First-principles data

HSE06 with spin-orbit coupling where it matters, at 300 K gives Te2O5 in P21 a HSE06 hole DOS mass of 4.76 m0.

HSE06 with spin-orbit coupling where it matters, at 300 K predicts that B3 ZnO has a HSE06 hole DOS mass of 2.80 m0.

HSE06 with spin-orbit coupling where it matters, at 300 K gives ordered ZnSe0.75S0.25 in R3m a HSE06 hole DOS mass of 0.64 m0.